First-principles data

Q: What does DFT-r2SCAN give for the (100) surface of Ag4Cu3 (space group I4mm) (4.2 Å film)?
A: The γ_surf is 1.26 J/m^2.

Task: estimate the DFT-r2SCAN result for the (100) surface plane of orthorhombic Al₂Ga₃P₅ (space group Imm2, #44) (slab thickness = 7.7 Å).
Answer: γ_surf 0.96 J/m^2

Task: estimate the DFT-r2SCAN result for the (101) surface plane of tetragonal In₂NZr₄ (space group I4₁/amd, #141) (slab thickness = 8.7 Å).
Answer: γ_surf 1.75 J/m^2

Q: What does DFT (LDA) give for the (112̄0) surface plane of CuPt-ordered AsGa₂P (space group R3m, #160) (slab thickness = 5.9 Å)?
A: The γ_surf is 0.92 J/m^2.

Task: estimate the rMS-RPBEl result for the (112̄0) surface plane of hexagonal AsIrZr (space group P6̄m2, #187) (slab thickness = 10.8 Å) (remark: doubtful: it includes the strain energy of another functional's geometry).
Answer: γ_surf 1.76 J/m^2

Q: What does DFT-PBEsol give for the (101) surface plane of tetragonal AgO₃Ta (slab thickness = 9.6 Å)?
A: The γ_surf is 0.84 J/m^2.

Task: estimate the PBEsol+D3(BJ) result for the (110) surface plane of rock-salt GaN (space group Fm3̄m, #225) (slab thickness = 13.4 Å).
Answer: γ_surf 2.69 J/m^2

Task: estimate the HSEsol result for the (100) surface of Fe2Pt3 (space group Fdd2) (9.2 Å film) (remark: doubtful: it includes the strain energy of another functional's geometry).
Answer: γ_surf 1.64 J/m^2

Q: What does DFT-HSE06 give for the (110) surface of PtCu2Al (space group F-43m) (6.3 Å film) (remark: doubtful: it includes the strain energy of another functional's geometry)?
A: The γ_surf is 1.47 J/m^2.

Q: What does MS0 give for the (101̄1) surface plane of rhombohedral Cu₆Pt (space group R3̄, #148) (slab thickness = 12.9 Å) (remark: doubtful: it includes the strain energy of another functional's geometry)?
A: The γ_surf is 1.77 J/m^2.

Task: estimate the mBEEF result for the (010) surface of Cu2SnS3 (space group Fdd2) (17.1 Å film) (remark: doubtful: it includes the strain energy of another functional's geometry).
Answer: γ_surf 0.40 J/m^2

Task: estimate the DFT-r2SCAN result for the (10-10) surface of ScPtNiGa (space group P63mc) (7.2 Å film).
Answer: γ_surf 2.00 J/m^2

Task: estimate the rev-vdW-DF2 result for the (110) surface plane of tetragonal MoRh₄ (space group I4/m, #87) (slab thickness = 4.3 Å) (remark: doubtful: it includes the strain energy of another functional's geometry).
Answer: γ_surf 3.01 J/m^2

Task: estimate the PET-OMAD-S (machine-learned potential) result for the (112̄0) surface plane of trigonal CaCu₂Ga₂Sc (space group P3̄m1, #164) (slab thickness = 6.4 Å).
Answer: γ_surf 1.36 J/m^2

Task: estimate the DFT-PBEsol result for the (110) surface of Co4Ga3Ge (space group P4/mmm) (4.0 Å film).
Answer: γ_surf 1.66 J/m^2

Q: What does r2SCAN+SOC give for the (110) surface plane of tetragonal BaGeP₂ (space group I4̄2d, #122) (slab thickness = 5.1 Å) (remark: doubtful: it includes the strain energy of another functional's geometry)?
A: The γ_surf is 0.47 J/m^2.

Q: What does optB86b-vdW give for the (101) surface of W3RuIr2 (space group P4/mmm) (10.7 Å film) (remark: doubtful: it includes the strain energy of another functional's geometry)?
A: The γ_surf is 3.59 J/m^2.

Q: What does DFT-PBEsol give for the (001) surface of Sc5Sb4Te (space group I4/m) (5.8 Å film)?
A: The γ_surf is 0.59 J/m^2.

Q: What does DFT-r2SCAN give for the (100) surface plane of orthorhombic Na₂PtS₂ (space group Immm, #71) (slab thickness = 10.6 Å)?
A: The γ_surf is 1.31 J/m^2.

Q: What does DFT-PBEsol give for the (100) surface plane of tetragonal Ni₂P₂Yb (space group I4/mmm, #139) (slab thickness = 9.6 Å)?
A: The γ_surf is 1.68 J/m^2.

Task: estimate the mBEEF result for the (110) surface plane of tetragonal CoCuNiTi (space group P4mm, #99) (slab thickness = 6.3 Å) (remark: doubtful: it includes the strain energy of another functional's geometry).
Answer: γ_surf 1.97 J/m^2

Task: estimate the DFT (LDA) result for the (110) surface plane of tetragonal In₂N₄ScY (space group P4mm, #99) (slab thickness = 4.7 Å) (remark: doubtful: it includes the strain energy of another functional's geometry).
Answer: γ_surf 1.11 J/m^2

Q: What does DFT-r2SCAN give for the (001) surface of Cs4RuO4 (space group I4/m) (5.9 Å film) (remark: not the ground state)?
A: The γ_surf is 0.19 J/m^2.

Q: What does DFT-r2SCAN give for the (100) surface of CaTi2Ir2 (space group I4/mmm) (8.4 Å film)?
A: The γ_surf is 1.73 J/m^2.